According to HSE06 on r²SCAN geometries, an In atom (neighbours O at 2.08, 2.17, 2.17 and 2.34 Å; H at 1.76 Å; nearest metal In at 2.99 Å; 1.76 Å from the defect) at an O vacancy with one H 2.1 Å away (charge -1; as H on metal; the missing O was bonded to 3 In; the metals nearest to the vacant site are In at 1.6 Å, In at 1.8 Å, In at 2.1 Å, In at 3.6 Å and In at 3.8 Å) in glassy In₂O₃ (remark: such values missed their lab check, which had only other elements; a learned potential made the glass; it may ionize in a larger cell; metals trap two of the electrons, and in HSE06 such forms are almost never as stable as charge +1) has a nuclear quadrupole interaction constant C_Q(¹¹⁵In) of -446 MHz and an asymmetry parameter of the nuclear quadrupole interaction of 0.53.
At the r²SCAN with semicore states level, an In atom (bonded to 6 O at 2.07 to 2.31 Å) in non-crystalline In-Zn oxide of metal composition In:Zn = 2:1 (defect-free, quenched sample 5) (remark: such values missed their lab check, which had only other elements; a learned potential made the glass) shows a nuclear quadrupole interaction constant C_Q(¹¹⁵In) of -158 MHz.